DFT results

When near-interface V_O, a-Al2O3 on bixbyite In2O3(001) (0.0 Å inside the bixbyite In2O3 layer, measured from interface 1) is calculated with TASK (remark: one site in one model; the same calculation in HSE06 missed its lab check), the +2/0 ionization level above the VBM of bixbyite In2O3 is 1.67 eV.